First-principles data

LDA run on gallium(III) phosphide finished: conduction-band effective mass = 0.31 m₀ [measured: electron mass = 0.35 m_e (298 K)]
PBEsol run on SrGaSiH (P3m1), -1% biaxial strain parallel to (0001) finished: conduction-band effective mass = 0.30 m₀
PBE+D3 run on B3 aluminium phosphide, -0.5% biaxial strain parallel to (001) finished: conduction-band effective mass = 0.33 m₀
TPSS run on HgF2 (Fm-3m) finished: conduction-band effective mass = 0.30 m₀
rSCAN run on indium(III) phosphide finished: conduction-band effective mass = 0.07 m₀ [measured: electron mass = 0.078 m_e (Γ valley)]
LDA run on magnesium aluminum oxide spinel (Fd-3m) finished: conduction-band effective mass = 0.38 m₀
PBE run on cubic perovskite KTO, -3.6% biaxial strain in (001), no Poisson relaxation finished: conduction-band effective mass = 0.38 m₀ [measured: unstrained KTaO3 (perovskite, Pm-3m): electron mass = 0.69 m_e]
LDA run on Ga2AlP2N (I-4m2) finished: conduction-band effective mass = 0.16 m₀
PBEsol run on fluorite cadmium(II) fluoride (Fm-3m) finished: conduction-band effective mass = 0.37 m₀ [measured: electron mass = 0.4 m_e]
r2SCAN run on BPSe4 (I-4) finished: conduction-band effective mass = 0.85 m₀
LDA run on beta-SrCN2 (R-3m), +1.6% biaxial strain in the (0001) plane, other dimensions held finished: conduction-band effective mass = 0.55 m₀
PBEsol run on ScInN2 (scandium indium nitride) (P-4m2), -0.5% biaxial strain parallel to (001) finished: conduction-band effective mass = 0.27 m₀
SCAN run on potassium tetrabromopalladate (P4/mmm), uniaxially strained by +1% along [001] finished: conduction-band effective mass = 0.78 m₀
SCAN run on Rb2NaRhF6 (rubidium sodium rhodium fluoride) (Fm-3m), keeping the K2NaRhF6 lattice finished: conduction-band effective mass = 1.98 m₀
PBE+D2 run on C (Fd-3m), +1.6% uniaxial strain along [001] finished: conduction-band effective mass = 0.40 m₀ [measured: unstrained C (diamond, Fd-3m): electron mass = 0.386 m_e (single crystal, conductivity, time-resolved cyclotron resonance)]
PBEsol run on rock-salt barium telluride, +2% biaxial strain parallel to (001) (remark: doubtful) finished: conduction-band effective mass = 0.36 m₀
TASK run on Zn2STe (P-4m2) finished: conduction-band effective mass = 0.23 m₀
r2SCAN run on BeZnSe2 (R3m), +1% biaxial strain in the (0001) plane finished: conduction-band effective mass = 0.18 m₀
PBE+D3(BJ) run on zinc(II) oxide, +3.6% biaxial strain in (0001), no Poisson relaxation finished: conduction-band effective mass = 0.15 m₀ [measured: unstrained ZnO (P63mc): electron mass = 0.26 m_e (average over directions if wurtzite)]
GLLB-SC run on marcasite-type OsAs2 (remark: doubtful) finished: conduction-band effective mass = 0.67 m₀
GLLB-SC run on c-boron nitride, -2% biaxial strain parallel to (001) finished: conduction-band effective mass = 0.39 m₀
PBEsol run on YAlN2 (yttrium aluminum nitride) (P3m1), +3% biaxial strain parallel to (0001) finished: conduction-band effective mass = 0.23 m₀
PBEsol run on aluminum nitride, uniaxially strained by -1.5% along [1-100] finished: conduction-band effective mass = 0.30 m₀
PBE run on RbBiS2 (R-3m) finished: conduction-band effective mass = 0.25 m₀
PBE run on NaCl-type calcium telluride, under 0.5 GPa finished: conduction-band effective mass = 0.34 m₀
PBE run on MgZnO2 (magnesium zinc oxide) (P-4m2), -1.6% biaxial strain parallel to (100) finished: conduction-band effective mass = 0.26 m₀
PBEsol run on PbHCl (P4/nmm), on the lattice of PbFCl finished: conduction-band effective mass = 0.27 m₀
PBE+SOC run on Ga2InN3 (gallium indium nitride) (P3m1) finished: conduction-band effective mass = 0.06 m₀
mBJ run on Ca2PI (R-3m), -2.4% biaxial strain in (11-20), no Poisson relaxation (remark: doubtful) finished: conduction-band effective mass = 0.47 m₀
r2SCAN run on InAlO3 (indium aluminum oxide) (R3m), -2.4% biaxial strain parallel to (0001) finished: conduction-band effective mass = 0.30 m₀
r2SCAN+D4 run on potassium chloride finished: conduction-band effective mass = 0.45 m₀ [measured: electron mass = 0.922 m_e (polaron mass, cyclotron resonance)]
WC run on layered LCO finished: conduction-band effective mass = 1.51 m₀